When the reaction O-[C6H11]* + MoO2Cl2 → O-MoOCl2(O[C6H11])* at a full inhibitor layer of 3-hexyne (bound by hexyne + H* → C6H11*; 2.5 per nm²), less one molecule per cell, on amorphous HfO2 surface with an OH density of 6.7 nm⁻² (1.19 nm² cell, gas at 10 Pa) is calculated with transition-state theory on HSE06-D3(BJ)//r²SCAN+rVV10 (remark: not checked against measurements; from a constrained structure, not a true saddle; one patch of a glass that a learned potential made; the product can fall back, so it assumes a further step that takes 1 s; with estimated vibrations), the lg(r_net / s⁻¹) per site, competing pathways excluded, T = 250 °C is -8.7, the lg(r_net / s⁻¹) per site, competing pathways excluded, T = 400 °C is -8.8 and the lg(r_net / s⁻¹) per site, competing pathways excluded, T = 550 °C is -9.7. We ran transition-state theory on rev-vdW-DF2//r²SCAN+rVV10 on the reaction Si-H* + Hf(MeCp)2Me(OMe) → Si-OMe* + HfH(MeCp)2Me (Hf(MeCp)2Me(OMe) = methoxo(methyl)bis(methylcyclopentadienyl)hafnium) on α-cristobalite SiO2(101) with 4.9 Si-H per nm² (1.63 nm² cell, gas at 10 Pa) (remark: this method missed its lab check on sticking probabilities; a lower path may exist) and found that its lg(r_net / s⁻¹) per site, competing pathways excluded, T = 150 °C is -13.4, its lg(r_net / s⁻¹) per site, competing pathways excluded, T = 250 °C is -11.7, its lg(r_net / s⁻¹) per site, competing pathways excluded, T = 350 °C is -10.5 and its lg(r_net / s⁻¹) per site, competing pathways excluded, T = 450 °C is -9.6. We ran transition-state theory on r²SCAN+rVV10 on the reaction 2 CH3SO3* → C2H6SO3* + SO3* at a full inhibitor layer of methanesulfonic acid (bound by MeSO3H → CH3SO3* + ½ H2; 5.6 per nm²) on clean (100) surface of TiN (1.78 nm² cell) (remark: this method missed its lab check on layers' densities and losses; faster ways of decomposing weren't searched; other bonds change too; the product can fall back, so it assumes a further step that takes 1 s; the products may lie far above their lowest places; with estimated vibrations) and found that its lg(r_net / s⁻¹) per site, competing pathways excluded, T = 150 °C is -26.7, its lg(r_net / s⁻¹) per site, competing pathways excluded, T = 250 °C is -21.5, its lg(r_net / s⁻¹) per site, competing pathways excluded, T = 350 °C is -18.0 and its lg(r_net / s⁻¹) per site, competing pathways excluded, T = 450 °C is -15.5.